First-principles data

KMnGeF₅ in #15 was studied in r2SCAN+U shifted to the HSE06 gap, where its n(0) equals 1.55, its ε_∞ equals 2.39, its real refractive index (589 nm) equals 1.57, its long-wavelength birefringence equals 0.024, its 589 nm birefringence equals 0.029 and its Abbe coefficient equals 33. C₅H₁₂ClN₃O₂ in #4 was studied in r2SCAN+rVV10, where its ΔE_f equals -0.47 eV per atom. Rb₂TeI₄ in #139 was studied in r2SCAN+rVV10, where its average Bader volume of Rb equals 29.6 Å³, its average Bader volume of Te equals 40.1 Å³ and its average Bader volume of I equals 52.3 Å³. Within r2SCAN+rVV10, the 193Ir Mössbauer spectrum of CaIrF₆ in #12 is found to have an Ir isomer shift relative to Ir metal of -1.57 mm/s. Ca3LaV4O12 in Pm was studied in r2SCAN+U, where its N(E_F) equals 0.082 per eV per atom. Within DFT (r2SCAN), the 193Ir Mössbauer spectrum of Ba2Ir2InSn3 in Cm is found to have an average isomer shift relative to Ir metal of -0.09 mm/s. Within DFT (r2SCAN), BaPd in Cmcm is found to have a real part of the relative permittivity at 633 nm of 3.4 and an imaginary relative permittivity (2nk) at 633 nm of 12. Within DFT (r2SCAN), V₂MoO₈ in #12 is found to have an elastic modulus c11 of 354 GPa, an elastic modulus c12 of 119 GPa, an elastic modulus c13 of 72.2 GPa, an elastic modulus c22 of 412 GPa, an elastic modulus c23 of 54.4 GPa and an elastic modulus c33 of 293 GPa.